{"compound": "cubic Ta(110)/tetragonal CdGeAs2(110) interface", "method": "r2SCAN+rVV10", "shortest film–substrate distance [angstrom]": 2.52, "interface dipole barrier [eV]": 0.48}
{"compound": "NiAl(110)/HfO2(100) (polar orthorhombic hafnia type) stack", "method": "r2SCAN+rVV10", "interface distance d_int [angstrom]": 1.80}
{"compound": "cubic SrTiO3(110)/rhombohedral BaTiO3(11-20) interface", "method": "r2SCAN+rVV10", "work of separation [J/m²]": 2.85, "shortest film–substrate distance [angstrom]": 2.05, "interface dipole barrier [eV]": 0.01}
{"compound": "tetragonal Cu2CdSiTe4(001) covered by cubic SrS(100)", "method": "r2SCAN+rVV10 with HSE06 band edges", "VBM of the film relative to the substrate [eV]": -1.50, "CBM of the film relative to the substrate [eV]": 0.77}